DFT results

Calculations on Ir3RhIn4 (space group Im-3m) with TM (remark: doubtful: the cell and its end members may not have kept one structure) yield a mixing enthalpy with respect to Pm-3m RhIn and Pm-3m IrIn of -3.231 meV/atom.